Computed values

cubic KNaO6Ta2 [Fm-3m, No. 225]
functional: r2SCAN meta-GGA
V/N: 12.5 Å³ per atom

trigonal Co9TaTi2 [P-3m1, No. 164]
functional: MACE-MPA-0 (machine-learned potential)
V/N: 11.9 Å³ per atom